Simulation summary

We ran DD-RSH-CAM on As on Al's site in MgAl2O4 spinel (space group Fd-3m) and found that its As–O nearest-neighbour bond length for charge +2 is 1.82 angstrom, its off-centre displacement of the As atom at charge +2 is 0.00 angstrom, its As–O nearest-neighbour bond length for charge 0 is 2.09 angstrom, its off-centre displacement of the As atom at charge 0 is 0.00 angstrom, its As–O nearest-neighbour bond length for charge -2 is 2.14 angstrom and its off-centre displacement of the As atom at charge -2 is 0.00 angstrom.
We ran HSE06 on B on Si's site next to a vacancy of Si in diamond cubic Si (space group Fd-3m) (net spin 1 μB at charge 0 and 2 μB at charge -1) (remark: the spin is unsure; the carrier changes its orbital on the way; such barriers missed their lab check, and real ones can be far lower) and found that its electron capture barrier from Marcus theory (initial charge state 0) is 0.03 eV and its Marcus barrier for hole capture in charge state -1 is 0.30 eV.
When a two-atom system of uncharged Tc and Ru in free space (zero of energy at infinitely separated atoms, lowest electronic state obtained) is calculated with scalar-relativistic CCSD(T) (remark: not checked against measurements), the interatomic potential at 0.45 Å is 3746.8 eV, the interatomic potential at 0.5 Å is 2726.4 eV, the interatomic potential at 0.6 Å is 1551.0 eV, the interatomic potential at 0.7 Å is 916.0 eV, the interatomic potential at 0.8 Å is 533.0 eV and the interatomic potential at 0.9 Å is 309.3 eV.
When the reaction Mg(CF3COO)* + CF3COOH(g) → Mg(CF3COO)2* + H* (on O) at a top Mg atom (originally bonded to 5 O) on MgO (100) surface, no adsorbates (1.41 nm² surface cell) is calculated with ωB97M-V//r2SCAN+rVV10 (remark: not checked against measurements; a state may be metastable), the ligand uptake energy (negative = exothermic) is -1.11 eV.
When an O atom (bonded to 1 In, 1 Ga and 1 Zn at 1.83 to 2.08 Å) in non-crystalline In–Ga–Zn oxide with [In]:[Ga]:[Zn] = 2:1:2 (defect-free quenched configuration #1) is calculated with r²SCAN (remark: such values missed their lab check; a learned potential made the glass), the ¹⁷O C_Q is 5.40 MHz and the ηQ is 0.61.
We ran HSE06 on r2SCAN geometries on an O atom (bonded to 3 In; to 4 In without the defect; 3.30 Å from the defect) at an O vacancy (charge 0; the missing O was bonded to 2 In and 1 Ga; nearest metals Ga at 1.6 Å, In at 2.2 Å, In at 2.6 Å, Ga at 3.0 Å and In at 3.6 Å) in a-In-Ga-O (cation ratio In:Ga = 3:1) (remark: such values missed their lab check; a learned potential made the glass) and found that its ¹⁷O C_Q is 3.73 MHz.
We ran r2SCAN on HSE06 geometries on an O vacancy (VO) in rutile (TiO2) (charge 0, spin 1, about C1 symmetry, nucleus: O with 3 Ti at 1.87 to 2.00 Å, 4.04 Å from the atom with the most spin) (remark: in a test radical the isotropic part was over 25% off the all-electron value) and found that its isotropic ¹⁷O hyperfine constant A_iso is 2.44 MHz and its electron–nuclear dipolar coupling constant T for ¹⁷O (A∥ = A_iso + 2T) is -1.27 MHz.
We ran B3LYP-D4/C-PCM on the first intermediate in the aqueous cleavage of the Si-O bond of SiF3-OAs(OH)2 (a cluster model of arsenic-doped oxide) by F⁻ (3 further explicit waters, etchant at 1 mol/L, associative path; at this point: adduct) and found that its internuclear distance of the scissile Si–O bond to the leaving group is 1.644 angstrom.